Computed values

Q: What does r2SCAN on r2SCAN+rVV10 geometries give for an N atom (bonded to 3 H, and to Si of the surface; donating an H bond to N) of intact adsorbed NH3 on NH2/NH-terminated a-Si3N4 (4.3 NH2 nm⁻², 4.3 NH nm⁻²) (coverage 0.86 per nm²) (remark: one small patch, and a learned potential made the glass; the surface is metastable, as it has a lower form)?
A: The Bader atomic charge q(N) in the electronic ground state is -1.39 e, the net Bader charge of the core-ionized nitrogen atom, core-hole charge included is -1.39 e and the screening electrons gained by the adsorbate with the core hole (Bader count, which overstates charge transfer) is 0.21.